Calculated properties

r2SCAN+rVV10 run on Ba₅As₃ (space group C2/m) finished: E_f = -1.23 eV atom⁻¹
r2SCAN+U+rVV10 run on Mn₅SnBr₁₂ (space group C2/m) finished: E_f = -1.17 eV atom⁻¹
DFT-r2SCAN run on Sr₂MnUS₅ (space group Cmc2₁) finished: E_f = -1.95 eV atom⁻¹
DFT-r2SCAN run on ZrTiCS (space group P6₃mc) finished: E_f = -1.46 eV atom⁻¹
r2SCAN+rVV10 run on Pu₂BrCl₅ (space group Pm) finished: E_f = -2.41 eV atom⁻¹
DFT-r2SCAN run on NiPdZnGa (space group F-43m) finished: E_f = -0.42 eV atom⁻¹
r2SCAN+rVV10 run on Cs₆AgI₅ (space group C2/m) finished: E_f = -1.43 eV atom⁻¹
r2SCAN+rVV10 run on Na₄AgBr₅ (space group R-3m) finished: E_f = -1.52 eV atom⁻¹
r2SCAN+U run on Np(SeO₃)₂ (space group P2₁/c) finished: E_f = -1.83 eV atom⁻¹
DFT-r2SCAN run on Na₂Cu₂NpS₄ (space group C2/m) finished: E_f = -1.25 eV atom⁻¹
DFT-r2SCAN run on Rh₂ZnB (space group Cmcm) finished: E_f = -0.48 eV atom⁻¹
DFT-r2SCAN run on Hf₂Pd₂AlSb (space group I-42d) finished: E_f = -0.77 eV atom⁻¹
DFT-r2SCAN run on SrZn₂GaGe (space group I4mm) finished: E_f = -0.45 eV atom⁻¹
DFT-r2SCAN run on Ti4AsN3 (space group P63/mmc) finished: E_f = -1.65 eV atom⁻¹
r2SCAN+rVV10 run on C₁₃H₁₀N₂O₂ (space group P-1) finished: E_f = -0.12 eV atom⁻¹
DFT-r2SCAN run on LaAsS (space group Pnma) finished: E_f = -1.91 eV atom⁻¹
DFT-r2SCAN run on SrLa₂Rh₉ (space group R-3m) finished: E_f = -0.43 eV atom⁻¹
DFT-r2SCAN run on Nb₃CuC (space group Cmcm) finished: E_f = -0.30 eV atom⁻¹
DFT-r2SCAN run on Sc2CrPd9 (space group P4/mmm) finished: E_f = -0.62 eV atom⁻¹
DFT-r2SCAN run on V2Mo5Cr (space group Pbam) finished: E_f = -0.03 eV atom⁻¹
DFT-r2SCAN run on Rh₂Cu₅ (space group C2/c) finished: E_f = 0.06 eV atom⁻¹
DFT-r2SCAN run on YIr2Zn4 (space group P42/mnm) finished: E_f = -0.45 eV atom⁻¹
DFT-r2SCAN run on Y₂Cu₇Al (space group P-4m2) finished: E_f = -0.20 eV atom⁻¹
DFT-r2SCAN run on Sr₂ZnScO₅ (space group Cmc2₁) finished: E_f = -2.69 eV atom⁻¹
r2SCAN+rVV10 run on Ba2AlBiSb (space group Pmmn) finished: E_f = -0.89 eV atom⁻¹
r2SCAN+rVV10 run on C₆H₄N₈O₃ (space group C2/c) finished: E_f = 0.10 eV atom⁻¹
DFT-r2SCAN run on Pd₂AuZn₉ (space group P4/mmm) finished: E_f = -0.28 eV atom⁻¹
DFT-r2SCAN run on KYP₂O₇ (space group Cmcm) finished: E_f = -2.90 eV atom⁻¹
DFT-r2SCAN run on Au₃SiP₇ (space group P2₁/m) finished: E_f = -0.13 eV atom⁻¹
DFT-r2SCAN run on TaRuRhGa (space group I-4m2) finished: E_f = -0.63 eV atom⁻¹
DFT-r2SCAN run on LaMgPd₂Zn (space group I-4m2) finished: E_f = -0.68 eV atom⁻¹
DFT-r2SCAN run on Y3Pt7Cu2 (space group R-3m) finished: E_f = -0.93 eV atom⁻¹